Simulation summary

Task: estimate the HSE06 hybrid DFT result for Al2Ga4AsP5 (space group P1) (remark: doubtful: it includes the strain energy of another functional's geometry).
Answer: energy of mixing from Ga6AsP5 and Al6AsP5 in the R3 structure 1.383 meV/atom